Calculated properties

According to r2SCAN, LaPdCd in P-62m has an interband ε2 (3 eV) of 11 and an interband ε2 (5 eV) of 7.9.

At the r2SCAN level, tetragonal Ir5W4V in No. 123 shows a formation energy of -0.34 eV per atom.

At the r2SCAN level, monoclinic Ir3RuBa2O12 in No. 8 shows an electrons per atom (filled shells, O 2p) of 4.9 and a band centre from the Fermi level (filled shells, O 2p) of -3.92 eV.

At the r2SCAN level, orthorhombic Al2HgMg3Y2Gd in No. 38 shows a formation energy of -0.42 eV per atom.

At the r2SCAN level, tetragonal NiFeYP2 in No. 119 (remark: metallic, and in good metals electrons carry most of the heat) shows a bulk over shear modulus of 1.44, a longitudinal sound speed of 6.61 km/s, a transverse sound speed of 3.97 km/s, a mean sound speed of 4.39 km/s, a Debye temperature of 541 K and a minimum lattice thermal conductivity of 1.4 W/(m K).

At the r2SCAN level, cubic Rh2Ca3Ge3O12 in No. 230 shows a bulk over shear modulus of 2.17, a longitudinal sound speed of 6.74 km/s, a transverse sound speed of 3.60 km/s, a mean sound speed of 4.02 km/s, a Debye temperature of 526 K and a minimum lattice thermal conductivity of 1.5 W/(m K).

According to r²SCAN+rVV10, monoclinic Bi5In5La2 in No. 12 has a mean Bader charge (La) of 1.39 e, a mean Bader charge (In) of -0.01 e and a mean Bader charge (Bi) of -0.55 e.

According to r2SCAN, tetragonal Y4LiS5 in No. 87 has a permittivity at 633 nm (ε1) of -3.4 and a permittivity at 633 nm (ε2) of 1.8.

At the r²SCAN shifted to the HSE06 gap level, hexagonal GdHS in No. 187 shows a refractive index at 589 nm (across c) of 2.80 and a refractive index at 589 nm (along c) of 2.76.

At the r²SCAN+rVV10 level, monoclinic ThCs2Br4F2 in No. 12 shows an energy above hull of 66 meV/atom, a cohesive energy of 4.41 eV/atom, a density of 4.74 g/cm³ and a formation energy with spin-orbit coupling of -2.678 eV/atom.

According to r2SCAN, monoclinic Al3Ni7La2 in No. 10 has a plasma frequency of 3.57 eV, a rms Fermi velocity of 3.36 ×10⁵ m/s, a resistivity times mean free path of 13.9 ×10⁻¹⁶ Ω m², a lowest plasma frequency of 3.23 eV, a highest plasma frequency of 3.81 eV and a resistivity times mean free path along best axis of 12.5 ×10⁻¹⁶ Ω m².

At the r2SCAN level, Zr2Ag in I4/mmm shows a formation energy of -0.10 eV per atom.

According to r2SCAN, orthorhombic Rh3La2Si5 in No. 72 has a formation energy of -1.00 eV per atom.

According to r2SCAN, Ca6Zn5Ga in Cmmm has a shear modulus of 26.2 GPa, a Young's modulus of 63.8 GPa, a Poisson ratio of 0.22, a density of 3.62 g/cm³, a hydrostatic bulk modulus of 37.6 GPa and a universal anisotropy index of 0.86.

At the r2SCAN level, monoclinic Ru2VNbSb2 in No. 6 shows a distance to the next valence band of 0.00 eV.

According to r2SCAN, tetragonal Au2TiZrGe4 in No. 99 has a unscreened plasma energy of free electrons of 3.89 eV, a least unscreened plasma energy over polarisations of 3.56 eV, a lowest plasmon of 15.89 eV, a plasmonic quality −ε1/ε2 at 633 nm of 0.02, a sunlight absorbed by an opaque piece of 38 % and a daylight through a 10 nm film of 16 %.